DFT results

At the PBE0-D3(BJ)/SMD//B3LYP-D4 level, the Sn-O bond-breaking step in the wet etch of SnF3-OSi(OH)3 (cluster model of Sn silicate) by aqueous HF with H3O⁺ (3 further explicit waters, etchant at 1 mol/L, its parts already together, a path on which the metal first binds the new group) (remark: this method missed its lab check; includes the metal's uptake of water; the metal may hold too few waters; forms with a further bridge, which can be much lower, were left out) shows a Gibbs energy of the reactant complex relative to the separated reactants (25 °C) of -72.7 kJ/mol, a Gibbs energy of the first transition state relative to the separated reactants (Sn-F forms and H transfer, 25 °C) of -27.9 kJ/mol, a Gibbs energy of the first intermediate relative to the separated reactants (with the bond whole and a new group other than water on the metal, 25 °C) of -89.7 kJ/mol, a Gibbs energy of the second intermediate relative to the separated reactants (with the bond whole and a new group other than water on the metal, 25 °C) of -84.6 kJ/mol, a Gibbs energy of the third transition state relative to the separated reactants (Sn-O breaks, 25 °C) of -49.1 kJ/mol and a Gibbs energy of the product complex relative to the separated reactants (25 °C) of -96.2 kJ/mol.
According to RPBE on r²SCAN geometries, silicon-site zirconium in titanium disilicide (space group Cmcm) (the lowest of the inequivalent sites) (remark: not checked against measurements) has a solution energy (against bulk Zr and bulk Si) of 0.91 eV.
According to PBEsol on r²SCAN geometries, B substituting for Mo in amorphous Mo2C (mean over sites) (remark: not checked against measurements; a learned potential made the glass; sites were chosen for an easy hop of the host's atom) has a barrier to hop into a neighbouring Mo vacancy of 1.07 eV.
At the r²SCAN-D4//ωB97X-D3(BJ) level, the pre-reaction complex of the gas-phase protolysis TaBr5 + CH3SH → Ta(CH3S)Br4 + HBr (singlet) (remark: not checked against measurements) shows an enthalpy at 298 K relative to the separated reactants of -67.9 kJ/mol.
According to ωB97M-V/C-PCM//B3LYP-D4, aq. H2O2 oxidation of Ge(SiH3)2(OH)-SiH3 (Ge-Si bond, SiGe cluster model) (3 further explicit waters, etchant at 1 mol/L, multistep oxidation) (remark: this method missed its lab check) has a Gibbs energy of the first intermediate relative to the separated reactants (with the bond whole, 25 °C) of 85.2 kJ/mol, a Gibbs energy of the second intermediate relative to the separated reactants (with the bond whole, 25 °C) of 47.5 kJ/mol, a Gibbs energy of the third intermediate relative to the separated reactants (with the bond broken and nothing in its place, 25 °C) of 43.2 kJ/mol, a Gibbs energy of the fourth transition state relative to the separated reactants (Ge-O forms and O-O breaks, 25 °C) of 71.9 kJ/mol and a Gibbs energy of the product complex relative to the separated reactants (25 °C) of -425.9 kJ/mol.
At the r²SCAN+rVV10 level, a surface O atom (bonded to H and 3 Al; donating an H bond to O; 0.1 Å above the adsorbate-free surface's top heavy atom) beside reacted acetic acid (split into C2H3O2 (on Al) and H (on O)) on clean α-Al2O3(1-102) (coverage 0.82 per nm²) (remark: other products may be lower) shows a bond length O-H of 0.97 Å, a shortest bond length O-Al of 1.84 Å, a longest bond length O-Al of 2.13 Å and a hydrogen-bond length from H to its acceptor (donated to O) of 2.07 Å.
According to HSE06 ΔSCF on r²SCAN+rVV10 geometries, a surface Ti atom (bonded to 5 O, and to O of the adsorbate; 1.6 Å below the adsorbate-free surface's top heavy atom; one of 2 alike) beside intact adsorbed Si(nPr)(OMe)3 on hydroxylated anatase TiO2(001) slab with 4.7 terminally bound OH per nm² of surface (coverage 0.78 per nm²) (remark: its lab check passed, but had no case like this; the real surface's full reconstruction is left out; its calibration, in a metal, may not carry over; less sure, as electrons probably drifted into a level that the hole pulls down; less sure for a transition metal in a compound) has a core-level Ti 2p3/2 binding energy (from the vacuum level of the adsorbate-free surface, calibrated to one measured line) of 463.74 eV.
At the r²SCAN + T-matrix and Boltzmann transport level, a chlorine interstitial defect in zinc-blende boron phosphide (charge +1, no free-carrier scattering) (remark: this method missed its lab check on dopants that give free carriers) shows a lattice thermal conductivity at 300 K (1e17 defects/cm³) of 471 W/(m K), a lattice thermal conductivity at 300 K (1e18 defects/cm³) of 457 W/(m K), a lattice thermal conductivity at 300 K (1e19 defects/cm³) of 374 W/(m K), a lattice thermal conductivity at 300 K (1e20 defects/cm³) of 191 W/(m K) and a lattice thermal conductivity at 300 K (1e21 defects/cm³) of 66.1 W/(m K).
At the HSE06 hybrid DFT level, H_i near the SiO2/Si0.5Ge0.5(001) interface, Si0.5Ge0.5 coherently strained to Si (0.9 Å into the amorphous SiO2 from interface 2, bonded to 1 O at charge +1, bonded to 1 Si at charge -1) (remark: one site in one model) shows a net spin moment (charge state +1) of 0.00 μB, a length of the H atom's shortest bond, to O (charge state +1) of 0.972 Å and an intrinsic atomic orbital (IAO) charge of the H atom (charge state +1) of 0.44 e.
According to r2SCAN meta-GGA, the recoil ejection of Sn from the surface of clean (110) face of rutile SnO2 (kick along the outward normal to the Sn atom, which has 5 Sn-O bonds to the surface and lies 1.59 Å below the highest atom, 1.29 nm² cell at 0 K) has a mean length of its Sn-O bonds to the surface (before the kick) of 2.04 Å, a Bader charge of the kicked Sn (before the kick) of 2.48 e and a mean Bader charge of the O bonded to it (before the kick) of -1.25 e.
At the HISS level, a near-interface O vacancy complexed with 2 F atoms at o-Hf0.5Zr0.5O2(100)/a-Al2O3 (0.0 Å into the amorphous Al2O3 from interface 1) (remark: one site in one model; includes a wider rearrangement of the stack; involves a charge at which the stack's own anions bond to each other; the same calculation in HSE06 missed its lab check) shows a transition level above valence band of orthorhombic Hf0.5Zr0.5O2 (+2/0) of 2.10 eV.
At the HSE06 on r²SCAN geometries level, a Zn atom (bonded to 4 O; 3.65 Å from the defect) (the higher in coupling of 2 such) at an O vacancy (charge +2; the missing O was bonded to 1 In and 3 Zn; nearest metals Zn at 1.9 Å, Zn at 2.3 Å, Zn at 2.4 Å, In at 2.5 Å and In at 3.3 Å) in a-InZnO (In:Zn = 2:1) (remark: such values missed their lab check; a learned potential made the glass) shows a quadrupole coupling C_Q of ⁶⁷Zn of 15.1 MHz.
At the r²SCAN ΔSCF on r²SCAN+rVV10 geometries level, a surface Si atom (bonded to F and 3 Si, and to O of the adsorbate; 1.4 Å below the adsorbate-free surface's top heavy atom) beside intact adsorbed AlMe2(OiPr) on F-terminated Si(100)-(2×1) (one F per dimer atom) (coverage 0.85 per nm²) (remark: its lab check passed, but had no case like this; at best metastable, as a reacted form is lower) shows a core-level Si 2p3/2 binding energy (from the vacuum level of the adsorbate-free surface, calibrated to one measured line) of 107.17 eV, a core-level Si 2p3/2 binding-energy shift (relative to the substrate's own line) of 1.63 eV, an initial-state part of the Si 2p3/2 shift (relative to the substrate's own line) of 1.16 eV and a final-state (screening) part of the Si 2p3/2 shift (relative to the substrate's own line) of 0.47 eV.
According to r2SCAN meta-GGA, an O atom (neighbours Zn at 1.97 Å (which has 4 O), Zn at 2.03 Å (4 O), Zn at 2.03 Å (4 O), Zn at 2.12 Å (4 O); 2.58 Å from the defect) at interstitial H (charge -1; as H on metal; nearest metals Zn at 1.5 Å, Zn at 2.0 Å, Zn at 2.7 Å, Zn at 2.8 Å and Zn at 3.0 Å) in a-GaZnO (Ga:Zn = 1:5) (remark: not checked against measurements; a learned potential made the glass; usually not the lowest form at this charge; without the cell's charged background, about 0.2 eV higher per unit of positive charge; with the core hole its sign may differ) has an initial-state O 1s binding-energy shift (relative to its element's mean in the defect-free film) of -0.41 eV and an initial-state O 1s binding-energy shift (relative to the same atom without the defect) of -0.79 eV.
At the r²SCAN on HSE06 geometries level, substitutional nitrogen neighboring substitutional carbon in diamond-cubic germanium (space group Fd-3m) (at the measured lattice, charge 0, spin 1/2, about C3v symmetry, nucleus: Ge with 4 Ge at 2.44 to 2.50 Å, 3.88 Å from the atom with the most spin, mean of 6 alike) (remark: the isotropic part lacks core polarization) shows an isotropic ⁷³Ge hyperfine coupling a of -3.95 MHz and an axial ⁷³Ge hyperfine coupling b (A∥ = a + 2b) of -0.50 MHz.
At the DD-RSH-CAM level, germanium-site molybdenum in α-quartz germanium dioxide shows a classical barrier to nonradiative capture (electron capture at charge +2) of 2.11 eV.